We ran r²SCAN on AlCoCuZr (#216) and found that its log moment slope with log volume is 1.20 and its hydrostatic bulk modulus is 140 GPa. We ran r²SCAN on CrNi6Rh (#69) and found that its log moment slope with log volume is 1.63 and its hydrostatic bulk modulus is 198 GPa. We ran r²SCAN on La2Ru3Zn (#166) and found that its log moment slope with log volume is 2.48 and its hydrostatic bulk modulus is 121 GPa. When OSc3Y (#14) is calculated with r²SCAN, the log moment slope with log volume is -0.69 and the hydrostatic bulk modulus is 67.7 GPa. We ran r²SCAN on MnNiPdAu (I-4m2) and found that its log moment slope with log volume is 0.53 and its hydrostatic bulk modulus is 157 GPa. When Cu2SnTi (#123) is calculated with r²SCAN, the log moment slope with log volume is 2.79 and the hydrostatic bulk modulus is 123 GPa. We ran r²SCAN on EuP2Rh2 (#139) and found that its log moment slope with log volume is 0.06 and its hydrostatic bulk modulus is 146 GPa. We ran r²SCAN on GaMoPt6 (#123) and found that its log moment slope with log volume is 0.90 and its hydrostatic bulk modulus is 253 GPa.